Ag2In2Te3Se (C2)
functional: r2SCAN+rVV10
incompressibility: 46 GPa

DySnO3Cl (#12)
functional: r2SCAN+rVV10
density ρ: 6.33 g/cc
energy relative to competing phases: 46 meV per atom

Ti2TaSb2 (P4/mbm)
functional: DFT (r2SCAN)
spin polarization of the current (negative for minority spin): 0.00 %
minimum plasma frequency over all directions: 2.39 eV
largest plasma energy ħω_p along any direction: 3.50 eV
ρ0λ: 18.1 10⁻¹⁶ Ω m²
ρλ along the best axis: 15.8 10⁻¹⁶ Ω m²
worst-axis ρλ product: 25.3 10⁻¹⁶ Ω m²

Sc8RuAg2 (#12)
functional: DFT (r2SCAN)
mean atomic volume: 21.5 Å³/atom

ScHfSn (#129)
functional: G₀W₀@r2SCAN
hot-electron lifetime at 2 eV (G0W0): 4.6 fs
G₀W₀ IMFP for 2 eV electrons: 1.0 nm
G₀W₀ IMFP for 5 eV electrons: 0.4 nm
G0W0 hole lifetime at 2 eV: 4.8 fs
hole λ_inel (2 eV, G₀W₀): 1.3 nm

pyrite-type MgSe2
functional: r2SCAN, harmonic
highest phonon frequency calculated with r²SCAN: 296 cm-1
r2SCAN frequency of the softest cell-doubling mode (imaginary shown as negative): 61 cm-1
ratio of the upper to the lower edge of the first phononic band gap (r2SCAN, 1 if gapless): 1.393

K2NaAlAs2 (Ibam)
functional: r2SCAN+rVV10
mean atomic volume: 26.5 Å³/atom

rock-salt MgS
functional: phonons at Γ and the response to a field (r2SCAN)
static dielectric constant εs (AMSET input): 14.5
effective polar optical phonon energy ħω_po: 50 meV

ScAg2Al (#225)
functional: DFT (r2SCAN)
density ρ: 6.77 g/cc
energy relative to competing phases: -11 meV per atom
E_coh: 3.67 eV per atom
N(EF): 0.37 per eV per atom

BiScO3 (#161)
functional: hybrid DFT (HSE06)
computed Eg: 4.24 eV

CsRb2BP2 (#15)
functional: r2SCAN+rVV10
E_f: -0.56 eV per atom

Ta2Al4C5 (R-3m), (0001) surface
functional: DFT (r2SCAN)
surface energy σ: 1.14 J m-2

LiScW2O8 (C2/c)
functional: AMSET (on r2SCAN's bands)
electron mobility in the photodiode: 7.3 cm²/(V s)
hole mobility in the photodiode: 6.1 cm²/(V s)

V2InC (#194)
functional: r2SCAN, from the Fermi surface
directionally averaged Drude plasma energy: 3.63 eV

Ca2PdH4 (#62)
functional: HSEsol
high-frequency dielectric constant: 5.98
frequency of the lowest-lying optic mode at the zone centre: 73 cm-1
frequency of the highest optical mode at the Γ point (LO–TO splitting included): 1633 cm-1

Ca4ZnO5 (#79)
functional: DFT (r2SCAN)
maximum electromechanical coupling coefficient k_t²: 6.1 %
largest d33 over all crystal orientations: 7.7 pC/N
maximum longitudinal piezoelectric stress coefficient: 1.27 C/m²
maximum e31,f: 0.39 C/m²
highest longitudinal piezoelectric g constant: 54.6 mV m/N
(e31,f²/ε)_max: 1.1 GPa

La11V4O26 (P-1)
functional: DFT (r2SCAN)
absorption length at 30.4 nm (TDDFT): 21.5 nm
absorption length at 58.4 nm (TDDFT): 9.9 nm
TD-DFT reflectivity R at λ = 30.4 nm: 1.35 %
TD-DFT reflectivity R at λ = 58.4 nm: 5 %

SrIn2O4 (#62), temperature: 300
functional: hybrid DFT (HSE06)
phonon thermal conductivity in the direction of highest conductivity at room temperature from HSE06 Boltzmann transport calculations: 9.59 W m-1 K-1
directionally averaged lattice thermal conductivity κL of the isotopically pure crystal at room temperature from the HSE06 phonon BTE: 6.43 W m-1 K-1
relative weight of the four-phonon channel in the scattering of phonons that carry heat, from HSE06-based Boltzmann transport at room temperature: 4.6 %
κ-weighted median phonon MFP (HSE06, BTE, 300 K): 30.8 nm
lattice thermal conductivity along the a axis at room temperature from the Boltzmann transport equation with HSE06: 5.06 W m-1 K-1
HSE06-BTE κl ∥ b at room temperature: 9.59 W m-1 K-1

CaZnSe2 (#31)
functional: r2SCAN+rVV10
mean atomic volume: 23.8 Å³/atom

NiAs-type ScTe, wavelength: 555, thickness: 200
functional: PBEsol, for the best-conducting or the mean polarisation
remark: above a zero of ε1 at 1.34 eV that is too damped to count
lowest plasmon energy ħω_p (highest-conductivity or averaged polarization): 16.32 eV

Fe7Co (#229)
functional: r2SCAN+rVV10
E_f: -0.06 eV per atom

(0 1 0)-oriented Ba6BiP3 surface (#31)
functional: r2SCAN+rVV10
surface energy σ: 0.55 J m-2

ZnBeO2 (#122)
functional: r2SCAN+rVV10
total magnetic moment per atom: 0.00 Bohr magnetons per atom

AuScSe2 (#166)
functional: DFT (r2SCAN)
total magnetic moment per atom: 0.00 Bohr magnetons per atom

AgCuGa2Te2S2 (#5), temperature: 300, mass of: S, mass: 79.0
functional: Boltzmann equation in r2SCAN+rVV10, with S's mass set to 79
relative coherence contribution to the lattice thermal conductivity at room temperature (BTE, r2SCAN, one element's mass changed): 9.64 %
four-phonon contribution to the total scattering rate of heat-carrying phonons at room temperature with one element's mass modified (BTE, r2SCAN): 20.5 %
phonon mean free path at 50% cumulative lattice thermal conductivity at room temperature (BTE, r2SCAN, one element's mass changed): 14.5 nm
a-axis lattice thermal conductivity κ_lat at room temperature with mass substitution on one element (r2SCAN, phonon BTE): 1.20 W m-1 K-1
κl,b (300 K, BTE, r2SCAN, mass substitution on one element): 1.01 W m-1 K-1
lattice thermal conductivity along the c axis at room temperature (BTE, r2SCAN, one element's mass modified): 1.33 W m-1 K-1

BiFe(BO3)2 (#148)
functional: r2SCAN+U
total magnetic moment per atom: 0.00 Bohr magnetons per atom

La5RhGa2 (#140)
functional: r2SCAN+rVV10
mean atomic volume: 28.2 Å³/atom

Li2ErCuBr6 (#5)
functional: r2SCAN+rVV10
density ρ: 4.72 g/cc
energy relative to competing phases: 35 meV per atom

NbMoSe4 (#187)
functional: r2SCAN, with independent particles
optical constant k of the film at 365 nm: 1.53
real part of the film's complex refractive index at 365 nm: 3.15

In5P3S3 (#25)
functional: hybrid DFT (HSE06)
high-frequency dielectric constant: 6.76
frequency of the lowest-lying optic mode at the zone centre: 38 cm-1
frequency of the highest optical mode at the Γ point (LO–TO splitting included): 390 cm-1

Y6C2N (#12)
functional: Meep, on r2SCAN+rVV10
ER of the wire-grid polarizer (WGP) at 248 nm: 20.5 dB
pass-axis transmittance of the wire grid at 248 nm: 45 %

MnHfI6 (#163)
functional: r2SCAN+rVV10
density ρ: 5.54 g/cc
energy relative to competing phases: -10 meV per atom
E_coh: 3.31 eV per atom